Calculated properties

AMSET in r2SCAN with spin-orbit coupling run on GeSb₄Se₈ (F4̄3m, #216), temperature: 300, carriers: electrons, doping: 19 finished: n-type carrier mobility at 300 K computed with AMSET = 145 cm2/V·s, Seebeck coefficient calculated with AMSET at 300 K and an electron concentration of 10¹⁹ cm⁻³ = -227 μV/K, maximum n-type power factor at 300 K (AMSET) = 38.5 μW/(cm K²)
AMSET in r2SCAN with spin-orbit coupling run on HfTiO₄ (P1̄, #2), temperature: 300, carriers: electrons, doping: 19 finished: n-type carrier mobility at 300 K computed with AMSET = 3 cm2/V·s, Seebeck coefficient calculated with AMSET at 300 K and an electron concentration of 10¹⁹ cm⁻³ = -543 μV/K, maximum n-type power factor at 300 K (AMSET) = 12.0 μW/(cm K²)
AMSET in r2SCAN with spin-orbit coupling run on AgCd2AlTe4 (I-42m), temperature: 300, carriers: electrons, doping: 19 finished: n-type carrier mobility at 300 K computed with AMSET = 496 cm2/V·s, Seebeck coefficient calculated with AMSET at 300 K and an electron concentration of 10¹⁹ cm⁻³ = -87 μV/K, maximum n-type power factor at 300 K (AMSET) = 6.5 μW/(cm K²)